formula  system  theory  remark  result
4H-SiC  Si_i defect, 4H, q = 0, Cs symmetry  HSE06 at r2SCAN's lattice  further local modes may be missing  defect bond length d_Si-C (shortest) 1.770 Å
bare Cu(100)  Si atom (in C3H9Si; bonded to 3 C, and to 2 Cu of the surface) of the adsorbed product of the step SiMe3(NMe2) → SiMe3* + NMe2*, coverage 0.99 per nm²  r2SCAN+rVV10  the product may have lower forms  d(Si–C) 1.90 Å; minimum Si–Cu bond distance to the substrate 2.45 Å; d_max(Si–Cu_surf) 2.56 Å; height relative to the topmost heavy atom of the surface before adsorption 2.1 Å
OH- and H-passivated Si(100)-2×1 (one of each per dimer, OH lining one side of the row and H the other)  Si atom (in C3H9Si; bonded to 3 C, and to O of the surface) of the adsorbed product of the step O-H* + SiMe3(NMe2) → O-SiMe3* + HNMe2, coverage = 0.85/nm2  r2SCAN+rVV10  the product may have lower forms  d(Si–C) 1.86 Å; d(Si–O_surf) 1.66 Å; height relative to the topmost heavy atom of the surface before adsorption 1.5 Å
hydroxylated MgO(111) surface with 13.1 bridging OH groups per nm²  Si atom (in C3H9Si; bonded to 3 C, and to O of the surface) of the adsorbed product of the step O-H* + SiMe3(NMe2) → O-SiMe3* + HNMe2, coverage = 1.09/nm2  r2SCAN+rVV10  the product may have lower forms  d(Si–C) 1.89 Å; d(Si–O_surf) 1.62 Å; height relative to the topmost heavy atom of the surface before adsorption 1.9 Å
β-Si3N4(0001) with 6.0 OH and 6.0 NH per nm²  Si atom (in C3H9Si; bonded to 3 C, and to O of the surface) of the adsorbed product of the step O-H* + SiMe3(NMe2) → O-SiMe3* + HNMe2, coverage 0.67 per nm²  r2SCAN+rVV10  the surface is metastable, as it has a lower form; the product may have lower forms  d(Si–C) 1.86 Å; d(Si–O_surf) 1.67 Å; height relative to the topmost heavy atom of the surface before adsorption 1.6 Å
clean NiSi(010) (Pnma setting, b the shortest axis)  Si atom (bonded to C and 3 Cl, and to Si of the surface) of intact adsorbed SiMeCl3, coverage = 0.89/nm2  r2SCAN+rVV10  the thin slab distorts; the surface is metastable, as it has a lower form; at best metastable, as a reacted form is lower  d(Si–C) 1.86 Å; smallest bond length d(Si–Cl) 2.23 Å; longest Si-Cl bond distance 2.41 Å; Si–Si(surface) bond distance 2.39 Å; height relative to the topmost heavy atom of the surface before adsorption 2.2 Å
bare monoclinic-phase HfO2 (-111) substrate  Si atom (in C3H9Si; bonded to 3 C, and to O of the surface) of the adsorbed product of the step SiMe3(NMe2) → SiMe3* + NMe2*, coverage = 0.76/nm2  r2SCAN+rVV10  the product may have lower forms  d(Si–C) 1.87 Å; d(Si–O_surf) 1.66 Å; height relative to the topmost heavy atom of the surface before adsorption 1.7 Å